[r2SCAN+rVV10//rev-vdW-DF2] solid Hf(C16H34N2O2)2 (C16H34N2O2 has SMILES CN(CCN(C)CC([O-])C(C)(C)C)CC([O-])C(C)(C)C), ordered P-1 representation of a disordered molecular crystal, 2-formula-unit primitive cell, hypothetically packed as in the analogous Zr compound (remark: the same calculation in rev-vdW-DF2 missed its lab check on differences between like compounds): ΔE_sub (static, no vibrations) = 170.5 kJ/mol, subl. enthalpy (298 K, ΔE_static − 2RT approximation) = 165.5 kJ/mol
[r2SCAN-D4//rev-vdW-DF2] solid Fe(C6H12NS2)3 (C6H12NS2 has SMILES CCN(C(=S)[S-])C(C)C), molecular crystal, SG P21/c, 4 f.u./primitive cell (remark: the same calculation in rev-vdW-DF2 missed its lab check on differences between like compounds): ΔE_sub (static, no vibrations) = 188.4 kJ/mol, subl. enthalpy (298 K, ΔE_static − 2RT approximation) = 183.4 kJ/mol, D4 dispersion correction to the static sublimation energy = 117.6 kJ/mol